Simulation summary

| Compound | Symmetry | System | Method | Remark | Result | measured |
|---|---|---|---|---|---|---|
| TiW3Fe8 | P3m1 | - | DFT-PBE | - | density of states N(E) averaged over approximately E$_F$ ± 0.4 eV 1.364 states/eV per atom | - |
| TiAgZn3P4 | P-43m | S substituting for P, 1 in 16 | DFT-r2SCAN | doubtful | density of states N(E) averaged over approximately E$_F$ ± 0.4 eV 0.306 states/eV per atom | - |
| Ru4IrCu3Al6 | Amm2 | Ga substituting for Al (site 3 of 6), 8.33% Ga | DFT (LDA) | - | density of states N(E) averaged over approximately E$_F$ ± 0.4 eV 0.500 states/eV per atom | - |
| Ti$_4$C$_3$N | R-3m, no. 166 | neutral vacant titanium site (next to 6 C), 32-atom supercell | DFT-PBE | - | density of states N(E) averaged over approximately E$_F$ ± 0.4 eV 0.274 states/eV per atom | - |
| FeCoB$_2$ | Pmn2$_1$, no. 31 | aluminum at the iron position, 12.5% Al doping | DFT (LDA) | - | density of states N(E) averaged over approximately E$_F$ ± 0.4 eV 0.580 states/eV per atom; electron spin polarization in an energy window around E$_F$ -21.86 %; total spin magnetic moment of the cell 2.73 μB; largest single-site spin moment (m$_{max}$) 0.883 μB | - |
| ordered Ge$_{1.5}$Si$_{1.5}$C | R3m, no. 160 | neutral silicon on the germanium site (next to 4 Si), 32-atom supercell | DFT (LDA) | - | density of states N(E) averaged over approximately E$_F$ ± 0.4 eV 0.166 states/eV per atom | - |
| CaCoAuAl$_9$ | P-6m2, no. 187 | - | DFT-PBEsol | - | density of states N(E) averaged over approximately E$_F$ ± 0.4 eV 0.348 states/eV per atom | - |
| Nb$_2$GaC MAX phase | P6$_3$/mmc, no. 194 | - | DFT-r2SCAN | - | density of states N(E) averaged over approximately E$_F$ ± 0.4 eV 0.399 states/eV per atom | - |
| NbSnS2 | P63/mmc | Se substituting for S, 1 in 16 | DFT-PBEsol | doubtful | density of states N(E) averaged over approximately E$_F$ ± 0.4 eV 0.324 states/eV per atom | - |
| Fe$_2$As | P4/nmm, no. 129 | - | vdW-DF-cx | - | density of states N(E) averaged over approximately E$_F$ ± 0.4 eV 0.993 states/eV per atom; electron spin polarization in an energy window around E$_F$ -22.60 %; largest single-site spin moment (m$_{max}$) 2.601 μB | ordered moment = 1.28 μB (Cu2Sb type, for Fe, M(I) site) |
| Zr | Fm-3m | neutral O interstitial, 27-atom cell | DFT-PBE | - | density of states N(E) averaged over approximately E$_F$ ± 0.4 eV 1.294 states/eV per atom | - |
| MoCrC$_2$ | P-3m1, no. 164 | - | DFT-PBE | - | density of states N(E) averaged over approximately E$_F$ ± 0.4 eV 0.463 states/eV per atom | - |
| Fe3Ag | Pm-3m | neutral Fe-on-Ag antisite, 32-atom cell | AM05 | - | density of states N(E) averaged over approximately E$_F$ ± 0.4 eV 1.018 states/eV per atom; electron spin polarization in an energy window around E$_F$ -56.73 %; total spin magnetic moment of the cell 64.53 μB; largest single-site spin moment (m$_{max}$) 2.564 μB | - |
| LuFe$_2$ | Fd-3m, no. 227 | zinc at the iron position, substitution level 1/16 | LAK | - | density of states N(E) averaged over approximately E$_F$ ± 0.4 eV 0.520 states/eV per atom; electron spin polarization in an energy window around E$_F$ -48.23 %; largest single-site spin moment (m$_{max}$) 2.480 μB | - |
| Ir | - | substitutional copper atom, substitution level 1/27 | DFT (LDA) | - | density of states N(E) averaged over approximately E$_F$ ± 0.4 eV 0.955 states/eV per atom | - |
| TaVSe8 | P422 | - | AM05 | - | density of states N(E) averaged over approximately E$_F$ ± 0.4 eV 0.308 states/eV per atom | - |